DFT results

1. monoclinic hafnium(IV) oxide in P2₁/c, #14, barium-magnesium pair (Ba_Hf–Mg_Hf): HSE06 (remark: the host may rearrange around Ba_Hf–Mg_Hf(0); the host may rearrange around Ba_Hf(0)) binding energy (positive if they attract) (Ba_Hf(0) + Mg_Hf(0) → Ba_Hf–Mg_Hf(0)) 1.66 eV